Simulation summary

stibnite Sb₂S₃, Ag at the Sb position (Ag_Sb), on the 4c site with 6 S neighbours at a mean 2.84 Å by HSE06 (remark: a lower state may be missing; a charge may not be stable; a further charge may be stable) → highest thermodynamically stable charge state 2 e, lowest stable defect charge state -4 e
Ge in Fd-3m, arsenic impurity on a germanium site at a pure-edge Lomer dislocation, Burgers vector 1/2⟨110⟩, line along ⟨110⟩, glide plane (001), core structure: 5/7 ring, one defect per 16.1 Å of line by dielectric-dependent r2SCAN hybrid on r2SCAN geometries (remark: the same calculation in r2SCAN missed its lab check in Si; an electronic state is unsure; the crystal between the cell's cores is strongly sheared) → binding energy to the dislocation in charge state +1 (positive = attractive) 0.45 eV
amorphous Al₂O₃ film between (0001)-oriented ruthenium electrodes, mean line of the regular Ru atoms inside the electrode in a stack by PBEsol ΔSCF on r2SCAN geometries (remark: one small model of the interface; the stack has a lower, rebuilt form) → Ru 3d BE shift vs. RuO₄(g) (solid from E_F, gas from E_vac) -14.58 eV
a-GaZnO (Ga:Zn = 2:1), O atom (bonded to 2 Ga and 1 Zn; 3.84 Å from the defect) at an O vacancy (charge +2; the missing O was bonded to 3 Ga; nearest metals Ga at 2.3 Å, Ga at 2.4 Å, Ga at 2.7 Å, Zn at 2.9 Å and Ga at 3.1 Å) by r²SCAN (remark: such values missed their lab check; a learned potential made the glass; includes a lasting rearrangement of the glass) → ¹⁷O quadrupole coupling C_Q (eQV_zz/h) -4.85 MHz, quadrupole asymmetry parameter η 0.89
otherwise H-covered Si(001)-2×1 with rebonded SB steps, reaction GeCl4(g) → GeCl3* + Cl* (dissociative adsorption) at the two atoms of the upper terrace's last dimer (bare Si and bare Si), 4.73 nm² cell by transition-state theory on HSE06-D3(BJ)//r2SCAN+rVV10 (remark: r2SCAN+rVV10 missed its lab check on barriers) → log10 of the rate constant in s⁻¹ from the adsorbed state at 800 °C 11.3, log10 of the rate constant in s⁻¹ from the adsorbed state at 1000 °C 11.5
4H-SiC, S at the C position adjacent to O at an interstitial site (S_C–Oᵢ), 4H polytype, charge +1, spin 1/2, on the quasi-cubic site of C, about C1 symmetry, nucleus: Si with 1 O at 1.78 Å and 4 C at 1.90 to 1.95 Å, 1.9 Å from the atom with the most spin by DD-PBE0 on HSE06 geometries (remark: this charge is never the stable one) → net unpaired spin inside the atomic Voronoi polyhedron -0.007 electrons
aqueous cleavage of the Si-Si bond of SiH(OSiH3)2-SiH3 (a cluster model of silicon's native oxide) by HF with H3O⁺, 3 further explicit waters, etchant at 1 mol/L, its parts already together, associative path by ωB97M-V/SMD//B3LYP-D4 (remark: this method missed its lab check; the change with temperature is unreliable) → overall free-energy barrier ΔG‡ (80 °C, largest climb from the reactants or any earlier minimum) 126.7 kJ mol⁻¹, log10 of the reaction rate per bond in 1/s from the Eyring equation at 80 °C with the preassociated etchant complex at 1 M -5.9
amorphous indium gallium zinc oxide with an atomic ratio of In:Ga:Zn = 1:2:1, Ga atom (bonded to 4 O at 1.80 to 1.94 Å), defect-free, quenched sample 6 by r2SCAN with semicore states (remark: such values missed their lab check; a learned potential made the glass) → C_Q (e²qQ/h) of ⁷¹Ga -23.4 MHz
amorphous indium gallium zinc oxide with an atomic ratio of In:Ga:Zn = 10:1:1, O atom (bonded to 4 In at 2.09 to 2.30 Å) (the higher in coupling of 2 such), defect-free, quenched sample 6 by LAK on r2SCAN geometries (remark: such values missed their lab check; a learned potential made the glass) → ¹⁷O quadrupole coupling C_Q (eQV_zz/h) 2.75 MHz
short-circuited Au(001)/PbTiO₃(001)/Au(001) capacitor with a tetragonal P4mm film, 17 cation planes thick, ending in TiO2, fcc Au strained to fit the film, abrupt single-domain model by TASK on r2SCAN+rVV10 geometries (remark: not checked against measurements; the electrode is strained by up to 5.7%; sensitive to the k-mesh; a band edge is near the Fermi level in r2SCAN+rVV10, so carriers may spill into the film) → internal electric field along the film normal (positive along the polarization) -3.3 MV/cm
reaction Ni(Me-amd)2* + H* → Ni(Me-amd)* + HMe-amd* on Al/Ni-terminated NiAl(110) precovered with 11.0 H per nm², 1.64 nm² cell, HMe-amd: N,N'-dimethylacetamidine, Me-amd: N,N'-dimethylacetamidinate by r2SCAN+rVV10//rev-vdW-DF2 (remark: the same calculation in rev-vdW-DF2 missed its lab check on clean surfaces' barriers; the barrier may be far too high, as the path may not begin at the reactant's lowest pose; the surface itself rearranges; the layer rearranges into a higher form than its reference, and a lower one may exist; the path's real top is probably higher; the barrier may be too low, as DFT didn't follow the whole path; a lower path may have been missed; only an estimate, as no saddle converged) → activation energy E_a (reference: reactants adsorbed separately) 2.80 eV
free-standing (001) slab of monoclinic (P21/c) HfO₂ with 6 cation layers, 2×1 cell, bare, doped with 2 In for Hf and 1 O vacancy per 53 Å² cell, dopants in the outermost cation layer by PBEsol on r2SCAN+rVV10 geometries (remark: the same calculation in r2SCAN+rVV10 missed its lab check) → segregation energy of In from the film's middle, negative if favorable -1.021 eV per In
gaseous AgO, name: silver monoxide by binary-encounter-Bethe (BEB) theory on G0W0 levels//ωB97X-D3(BJ) (remark: not checked against measurements) → ⟨σ_ion v⟩ for Maxwellian electrons at kT_e = 2 eV 2.5e-16 m³/s, ⟨σ_ion v⟩ for Maxwellian electrons at kT_e = 3 eV 1.9e-15 m³/s, ⟨σ_ion v⟩ for Maxwellian electrons at kT_e = 5 eV 1.1e-14 m³/s, ⟨σ_ion v⟩ for Maxwellian electrons at kT_e = 10 eV 5.4e-14 m³/s
pair of chlorine atoms replacing neighboring sulfur atoms on opposite faces of a free-standing 2H-phase WS₂ monolayer by rev-vdW-DF2 (remark: a lower bound, as the guest's own compounds aren't counted; not checked against measurements) → neutral-state formation energy, W-rich, relative to Cl₂ gas for Cl 0.08 eV, neutral-state formation energy, S-rich, relative to Cl₂ gas for Cl 2.57 eV
shorted capacitor of tetragonal (P42/nmc) ZrO2 (100) between O-ended RuO2(100) electrodes, 8 cation planes thick, clamped to the polar phase's lattice, pseudocubic indices, fourfold axis in the plane along the polar phase's long axis, rutile RuO2 strained to fit the film, single domain by PBEsol with a finer k-mesh on r2SCAN+rVV10 geometries (remark: the same calculation in HSE06 missed its lab check; an electrode reconstructed; an interface reacted; sensitive to spin) → mean electron SBH of the two contacts 2.26 eV, hole injection barrier averaged over the top and bottom electrodes 1.75 eV
amorphous indium gallium zinc oxide with an atomic ratio of In:Ga:Zn = 2:1:1, In atom (neighbours O at 2.17, 2.19, 2.20, 2.24 and 2.26 Å; H at 1.87 Å; nearest metal Ga at 3.15 Å; 1.87 Å from the defect) at an O vacancy with one H 2.2 Å away (charge -1; as H on metal; the missing O was bonded to 1 In and 2 Ga; the metals nearest to the vacant site are Ga at 1.0 Å, Ga at 1.8 Å, In at 2.7 Å, In at 3.0 Å and Zn at 3.4 Å) by HSE06 on r2SCAN geometries (remark: such values missed their lab check, which had only other elements; a learned potential made the glass; metals trap two of the electrons, and in HSE06 such forms are almost never as stable as charge +1) → C_Q(¹¹⁵In) -172 MHz, quadrupole asymmetry parameter η 0.33
Langmuir–Hinshelwood step cyclo[CCCH₂CH₂CCCH₂CH](a) + O(a) → cyclo[CCCH₂CH₂CCCHCH](a) + OH(a) over Ir(100) by r2SCAN+rVV10//rev-vdW-DF2 (remark: not checked against measurements) → ΔE_rxn (species adsorbed separately) -0.28 eV
YF3(010) with one added YF3 unit, reaction Y(CH3)* + 2 F* → YF2(CH3)(g) at the added Y atom (originally bonded to 6 F), 1.66 nm² cell by HSE06-D3(BJ)//r2SCAN+rVV10 (remark: not checked against measurements) → etch product desorption energy 3.29 eV
interstitial O near the interface of amorphous HfO2 on amorphous InGaZnO4, 0.8 Å into the amorphous InGaZnO4 from interface 2, bonded to 1 Hf + 1 In + 1 O at charge +1, bonded to 1 Ga + 2 Hf at charge -2, Fermi level at the VBM of amorphous InGaZnO4, against O2 molecules by HSE06 (remark: one site in one model; includes a wider rearrangement of the stack; not converged with the cell's size; not checked against measurements) → formation energy (q = -2) 5.56 eV
outward diffusion of F at the Si-terminated ZrSi2(021) surface, axes c < a < b, 1.6 F atoms/nm², from its most stable site up to 2.58 Å deep to that on the surface by r2SCAN+rVV10 + harmonic transition-state theory on rescaled rev-vdW-DF2 geometries and vibrations (remark: not checked against measurements) → log₁₀ rate constant (s⁻¹) at 200 °C 8.6, log₁₀ rate constant (s⁻¹) at 300 °C 9.3, log₁₀ rate constant (s⁻¹) at 400 °C 9.8
Si2N2O in Cmc21, F on O's site, net spin 1 μB at charge 0 and 0 μB at charge -1, in a metastable form at charge 0 by DD-r2SCAN + one-dimensional multiphonon theory with HSE06 coupling (remark: one charge is never the lowest (negative U); it has rearranged away from the named sites; one vibration describes it poorly; from an extrapolated curve; other routes probably dominate; such values missed their lab check badly, and real capture can be far faster) → hole capture cross section by direct multiphonon emission at 300 K for the defect in charge state -1 3.1e-18 cm²
gaseous Mg(EtCp)F, name: (ethylcyclopentadienyl)fluoromagnesium by binary-encounter-Bethe (BEB) theory on Hartree-Fock orbitals with an ωB97M-V threshold (remark: not checked against measurements) → electron energy at the ionization cross section maximum 78 eV
reaction Al(CH₃CH(CH₂)CH₃)2(Cp)* → Al(CH₃CH(CH₂)CH₃)2* + (Cp)* on Al-terminated Ni₂Al₃(10-11) by harmonic transition-state theory on r2SCAN+rVV10//rev-vdW-DF2 (remark: the same calculation in rev-vdW-DF2 missed its lab check on barriers) → log10 of the reverse rate constant in s⁻¹ at 300 °C, per site at unit coverages 3.8, log10 of the reactive sticking coefficient at 300 °C 0.0
InGaZnO4 in P2/m, Sn on Ga's site next to interstitial F, with its cations ordered, net spin 1 μB at charge +1 and 0 μB at charge 0 by HISS + one-dimensional multiphonon theory with HSE06 coupling (remark: one vibration describes it poorly; from an extrapolated curve; other routes probably dominate; such values missed their lab check badly, and real capture can be far faster) → hole capture cross section by direct multiphonon emission at 300 K for the defect in charge state 0 2.5e-17 cm²